Formula  System  Method  Remark  Result
clean Ru(0001)  (cyclopentadienyl)tris(dimethylamido)hafnium adsorbed on a full inhibitor layer of isopropanol (bound by iPrOH → C3H7O* + ½ H2; 3.8 per nm²), less one molecule per cell,, supercell area 1.57 nm², p_gas = 10 Pa  transition-state theory on r²SCAN+rVV10  not checked against measurements; with estimated vibrations  log10(θ) at adsorption-desorption equilibrium for the intact molecule, 250 °C, reactions ignored -4.7
the gas-phase dissociation TiCl3(SMe) → TiCl2(SMe) + Cl  -  ωB97M-V//ωB97X-D3(BJ)  not checked against measurements; unsure, as CCSD(T) disagrees  bond dissociation energy at 0 K 3.82 eV
distorted, bare (100) slab of cubic TaN  surface Ta atom (bonded to 5 N, and to C of the adsorbate; 0.3 Å below the adsorbate-free surface's top heavy atom; one of 2 alike) beside intact adsorbed Mo(CO)6, coverage = 0.65/nm2  PBEsol ΔSCF on r²SCAN+rVV10 geometries  its lab check passed, but had no case like this; the thin slab distorts; the surface is metastable, as it has a lower form; the slab is probably too thin, so it may be 0.4 eV off; its calibration, in a metal, may not carry over  E_B(Ta 4f7/2) (E_F = 0, calibrated to one experimental line) 23.35 eV
clean Cu(110) surface after uptake of 8.4 Br atoms/nm²  periodic surface cell, 0.72 nm² in area  rev-vdW-DF2//r²SCAN+rVV10  r2SCAN+rVV10 missed its lab check on level shifts  E_vac − E_F 5.35 eV; ΔΦ relative to the unmodified surface 0.63 eV